{"formula": "AgTcH2F8", "sg": "P-1", "xc": "r²SCAN+rVV10", "theoretical band-gap energy [eV]": 0.29}